non-crystalline SiO2 carrying 4.1 Si-CH3 moieties per nm², etch step (*O)3Si(CH3) + HF(g) + H2O(g) → (*O)2SiF(CH3) + *OH + H2O(g) (HF breaking the Si-O back bond, with H2O as the proton's relay), at the Si that starts bonded to O at 1.62, O at 1.64, O at 1.67 and C at 1.85 Å, whose 1.62 Å bond breaks, 1.45 nm² cell by HSE06-D3(BJ)//r2SCAN+rVV10 (remark: not checked against measurements; one patch of a glass that a learned potential made; one site of one small amorphous model) -> total binding energy of the two coadsorbed reactants relative to the free molecules and surface (negative if bound) -1.04 eV, overall reaction energy at the best site identified (reactants and products both separated) -2.07 eV
mono-H-terminated Si(100)-(2×1) (one H bonded to each dimer atom), etch step (*Ge)2(*GeH)SiF + HF(g) + H2O(g) → (*Ge)2SiF2 + *GeH2 + H2O(g) (HF breaking the Si-Ge dimer bond, with H2O as the proton's relay; Ge in place of three of the site's Si neighbours), 1.18 nm² cell by HSE06-D3(BJ)//r2SCAN+rVV10 (remark: not checked against measurements) -> total binding energy of the two co-adsorbed molecules before reaction (negative if bound) -0.72 eV, reaction energy ΔE = E(separated products) − E(separated reactants) -1.25 eV, energy of reaction from the isolated reactants to the adsorbed products, without desorption -1.45 eV, E_des(product) 0.20 eV
(0001) surface of β-Si3N4 terminated by NH2 (6.0 nm⁻²) and NH (6.0 nm⁻²), etch step (*N)2(*NH)SiF + HF(g) + H2O(g) → (*N)2SiF2···*NH2 + H2O(g) (HF adding across the Si-N back bond (to *NH), with H2O as the proton's relay; biaxially strained by +4%), 1.62 nm² cell by HSE06-D3(BJ)//r2SCAN+rVV10 with a ωB97M-V cluster correction (remark: not checked against measurements) -> total binding energy of the two coadsorbed reactants relative to the free molecules and surface (negative if bound) -1.12 eV, reaction energy ΔE_r (free reactants → free products) 0.06 eV, ΔE_rxn from isolated reactants to adsorbed products (before desorption) -0.52 eV, E_des of the gaseous product 0.58 eV